[r2SCAN] PbV2O6 (P-3): pressure dependence of the mean index of refraction d⟨n⟩/dP = 20.73 10⁻³ per GPa, largest stress-optical coefficient = 22.39 per TPa, max. AOFM for longitudinal acoustic waves = 48.1 10⁻¹⁵ s³/kg, maximum Brillouin figure of merit n⁷p²/(ρv) = 2424.6 10⁻⁹ m² s/kg
[r2SCAN+rVV10] RbBiS2 (R-3m): pressure dependence of the mean index of refraction d⟨n⟩/dP = 6.72 10⁻³ per GPa, largest stress-optical coefficient = 46.3 per TPa, max. AOFM for longitudinal acoustic waves = 14.63 10⁻¹⁵ s³/kg, maximum Brillouin figure of merit n⁷p²/(ρv) = 468.8 10⁻⁹ m² s/kg
[r2SCAN+rVV10] monoclinic LiNa2ICl4 (C2/m, No. 12): pressure dependence of the mean index of refraction d⟨n⟩/dP = 21.97 10⁻³ per GPa, max. AOFM for longitudinal acoustic waves = 17.9 10⁻¹⁵ s³/kg, maximum Brillouin figure of merit n⁷p²/(ρv) = 1136.6 10⁻⁹ m² s/kg
[r2SCAN+rVV10] tetragonal SrRbSb (P4/nmm, No. 129): pressure dependence of the mean index of refraction d⟨n⟩/dP = 1.33 10⁻³ per GPa, largest stress-optical coefficient = 29.6 per TPa, max. AOFM for longitudinal acoustic waves = 9.72 10⁻¹⁵ s³/kg, maximum Brillouin figure of merit n⁷p²/(ρv) = 80.4 10⁻⁹ m² s/kg
[r2SCAN+rVV10] orthorhombic BaSbO2Cl (Cmcm, No. 63): pressure dependence of the mean index of refraction d⟨n⟩/dP = 13.29 10⁻³ per GPa, largest stress-optical coefficient = 11.82 per TPa, max. AOFM for longitudinal acoustic waves = 12.2 10⁻¹⁵ s³/kg, maximum Brillouin figure of merit n⁷p²/(ρv) = 251 10⁻⁹ m² s/kg
[r2SCAN+rVV10] tetragonal Ga2SrI4 (I4/mmm, No. 139): pressure dependence of the mean index of refraction d⟨n⟩/dP = 113.70 10⁻³ per GPa, largest stress-optical coefficient = 148.4 per TPa, max. AOFM for longitudinal acoustic waves = 606.3 10⁻¹⁵ s³/kg, maximum Brillouin figure of merit n⁷p²/(ρv) = 7552.4 10⁻⁹ m² s/kg
[r2SCAN] orthorhombic CdNa2O2 (Pbcn, No. 60): pressure dependence of the mean index of refraction d⟨n⟩/dP = -1.27 10⁻³ per GPa, largest stress-optical coefficient = 5.99 per TPa, max. AOFM for longitudinal acoustic waves = 2.55 10⁻¹⁵ s³/kg, maximum Brillouin figure of merit n⁷p²/(ρv) = 12.4 10⁻⁹ m² s/kg
[r2SCAN+rVV10] Li2Ti6O13 (C2/m): pressure dependence of the mean index of refraction d⟨n⟩/dP = 0.38 10⁻³ per GPa, largest stress-optical coefficient = 31 per TPa, max. AOFM for longitudinal acoustic waves = 1.56 10⁻¹⁵ s³/kg, maximum Brillouin figure of merit n⁷p²/(ρv) = 182.6 10⁻⁹ m² s/kg
[r2SCAN+rVV10] rhombohedral ordered Ba0.875Ca0.125TiO3 (R3m, No. 160): pressure dependence of the mean index of refraction d⟨n⟩/dP = 12.82 10⁻³ per GPa, max. AOFM for longitudinal acoustic waves = 35.99 10⁻¹⁵ s³/kg, maximum Brillouin figure of merit n⁷p²/(ρv) = 1235 10⁻⁹ m² s/kg
[r2SCAN+rVV10] Au2SO4 (I41/a): pressure dependence of the mean index of refraction d⟨n⟩/dP = 31.86 10⁻³ per GPa, largest stress-optical coefficient = 74.3 per TPa, max. AOFM for longitudinal acoustic waves = 107.48 10⁻¹⁵ s³/kg, maximum Brillouin figure of merit n⁷p²/(ρv) = 611.4 10⁻⁹ m² s/kg
[r2SCAN+rVV10] orthorhombic Pb2SICl (Pnma, No. 62): pressure dependence of the mean index of refraction d⟨n⟩/dP = 63.80 10⁻³ per GPa, largest stress-optical coefficient = 40.34 per TPa, max. AOFM for longitudinal acoustic waves = 266.3 10⁻¹⁵ s³/kg, maximum Brillouin figure of merit n⁷p²/(ρv) = 2567.2 10⁻⁹ m² s/kg
[r2SCAN+rVV10] hexagonal LiH (P6_3/mmc, No. 194): pressure dependence of the mean index of refraction d⟨n⟩/dP = 8.50 10⁻³ per GPa, largest stress-optical coefficient = 19.7 per TPa, max. AOFM for longitudinal acoustic waves = 5.85 10⁻¹⁵ s³/kg, maximum Brillouin figure of merit n⁷p²/(ρv) = 765.9 10⁻⁹ m² s/kg